crystal, symmetry, case, method, least direct gap by G0W0 from HSE06 [eV], excess of the least direct gap over the band gap by G0W0 from HSE06 [eV]
K2BaMo2O8, No. 166, start: HSE06, G0W0 from HSE06, 7.78, 0.17
CuAl2Si2As5, No. 1, start: HSE06, G0W0 from HSE06, 2.00, 0.33